Computed values

Calculations on Ag7In2Ga2 [C2/m] with r²SCAN yield an average Bader charge of Ag of -0.17 e, an average Bader charge of In of 0.40 e and an average Bader charge of Ga of 0.20 e.

Calculations on C12H24MgO2 [P-1] with r2SCAN+rVV10 yield an average Bader charge of Mg of 1.67 e, an average Bader charge of H of 0.00 e, an average Bader charge of C of 0.06 e and an average Bader charge of O of -1.17 e.

With r²SCAN, we obtain for Cu2ZrTeSeS [C2/m] an average Bader charge of Cu of 0.30 e, an average Bader charge of Zr of 1.91 e, an average Bader charge of Te of -0.74 e, an average Bader charge of Se of -0.73 e and an average Bader charge of S of -1.04 e.

With r²SCAN, we obtain for Ti8VBi2 [C2/m] an average Bader charge of Ti of 0.49 e, an average Bader charge of V of -0.86 e and an average Bader charge of Bi of -1.54 e.

Calculations on ordered Ta0.7Nb0.3 [P2_1/m] with r²SCAN yield an average Bader charge of Ta of -0.05 e and an average Bader charge of Nb of 0.11 e.

Calculations on 1:2 ordered perovskite barium magnesium niobium oxide with r²SCAN yield an average Bader charge of Ba of 1.59 e, an average Bader charge of Mg of 1.77 e, an average Bader charge of Nb of 2.81 e and an average Bader charge of O of -1.35 e.

Calculations on YMg2Cr3S8 [R-3m] with r²SCAN yield an average Bader charge of Y of 2.03 e, an average Bader charge of Mg of 1.68 e, an average Bader charge of Cr of 1.44 e and an average Bader charge of S of -1.22 e.

Calculations on CaLaCo [Cmcm] with r²SCAN yield an average Bader charge of Ca of 0.20 e, an average Bader charge of La of 0.97 e and an average Bader charge of Co of -1.17 e.

With r²SCAN, we obtain for RbK3Sb2O5 [Cm] an average Bader charge of Rb of 0.83 e, an average Bader charge of K of 0.84 e, an average Bader charge of Sb of 1.68 e and an average Bader charge of O of -1.34 e.

Calculations on Ti2Cu [I4/mmm] with r²SCAN yield an average Bader charge of Cu of -1.20 e.

Calculations on AuSeBr [Pnma] with r2SCAN+rVV10 yield an average Bader charge of Au of 0.28 e, an average Bader charge of Se of 0.09 e and an average Bader charge of Br of -0.37 e.

With r²SCAN, we obtain for Y4Ga12Sn [Im-3m] an average Bader charge of Y of 1.60 e, an average Bader charge of Ga of -0.52 e and an average Bader charge of Sn of -0.13 e.

With r²SCAN, we obtain for LaScMnGe2 [I-4m2] an average Bader charge of La of 1.46 e, an average Bader charge of Sc of 1.45 e, an average Bader charge of Mn of 0.18 e and an average Bader charge of Ge of -1.54 e.

With r2SCAN+rVV10, we obtain for C12H12BIN2O3 [P-1] an average Bader charge of C of 0.13 e, an average Bader charge of H of 0.24 e, an average Bader charge of B of 2.30 e, an average Bader charge of O of -1.39 e, an average Bader charge of N of -1.33 e and an average Bader charge of I of 0.08 e.

With r²SCAN, we obtain for UB12H12 [P31c] an average Bader charge of U of 1.72 e, an average Bader charge of B of 0.49 e and an average Bader charge of H of -0.63 e.

Calculations on ordered Rb0.5Na0.5ZnP [P-3m1] with r²SCAN yield an average Bader charge of Rb of 0.75 e, an average Bader charge of Na of 0.84 e, an average Bader charge of Zn of 0.44 e and an average Bader charge of P of -1.24 e.

With r²SCAN, we obtain for Sc2ON [C2/c] an average Bader charge of Sc of 1.76 e, an average Bader charge of O of -1.53 e and an average Bader charge of N of -1.99 e.

Calculations on PtAg4Zn5 [P4/mmm] with r²SCAN yield an average Bader charge of Pt of -0.75 e, an average Bader charge of Ag of -0.26 e and an average Bader charge of Zn of 0.36 e.

Calculations on Hf2TiIn [P4/mmm] with r²SCAN yield an average Bader charge of Hf of 0.39 e, an average Bader charge of Ti of 0.61 e and an average Bader charge of In of -1.39 e.

With r²SCAN, we obtain for Ta4W [I4/m] an average Bader charge of Ta of 0.22 e and an average Bader charge of W of -0.87 e.

Calculations on Ba2Mn2PO3F7 [P2_1/c] with r2SCAN+U yield an average Bader charge of Ba of 1.74 e, an average Bader charge of Mn of 1.62 e, an average Bader charge of P of 3.88 e, an average Bader charge of O of -1.57 e and an average Bader charge of F of -0.84 e.

With r²SCAN, we obtain for Y8NiSe3S4 [R-3m] an average Bader charge of Y of 1.71 e, an average Bader charge of Ni of -2.35 e, an average Bader charge of Se of -1.57 e and an average Bader charge of S of -1.65 e.

With r²SCAN, we obtain for Ti2NiPtSn2 [Pm] an average Bader charge of Ti of 1.47 e, an average Bader charge of Ni of -1.14 e, an average Bader charge of Pt of -1.89 e and an average Bader charge of Sn of 0.05 e.

Calculations on CrCo7 [P-6m2] with r²SCAN yield an average Bader charge of Cr of 0.74 e and an average Bader charge of Co of -0.11 e.

With r²SCAN, we obtain for baghdadite (Ca3ZrSi2O9) an average Bader charge of Ca of 1.63 e, an average Bader charge of Zr of 2.68 e, an average Bader charge of Si of 3.31 e and an average Bader charge of O of -1.58 e.

Calculations on Mn2HfSnO6 [R3] with r2SCAN+U yield an average Bader charge of Mn of 1.52 e, an average Bader charge of Hf of 2.71 e, an average Bader charge of Sn of 2.58 e and an average Bader charge of O of -1.39 e.

With r²SCAN, we obtain for YCoIn4 [Pmma] an average Bader charge of Y of 1.56 e, an average Bader charge of Co of -0.62 e and an average Bader charge of In of -0.24 e.

With r²SCAN, we obtain for Mg6PdZn5 [P2/m] an average Bader charge of Mg of 1.55 e, an average Bader charge of Pd of -2.22 e and an average Bader charge of Zn of -1.41 e.

Calculations on CaLa2N [R3m] with r2SCAN+rVV10 yield an average Bader charge of La of 0.90 e and an average Bader charge of N of -1.86 e.

With r²SCAN, we obtain for CuRh2Se4 [C2/m] an average Bader charge of Cu of 0.54 e, an average Bader charge of Rh of 0.30 e and an average Bader charge of Se of -0.28 e.

Calculations on Ta4Pd2N [Fd-3m] with r²SCAN yield an average Bader charge of Ta of 1.09 e, an average Bader charge of Pd of -1.24 e and an average Bader charge of N of -1.90 e.

With r²SCAN, we obtain for CsBeH3 [C2/m] an average Bader charge of Cs of 0.83 e, an average Bader charge of Be of 1.63 e and an average Bader charge of H of -0.82 e.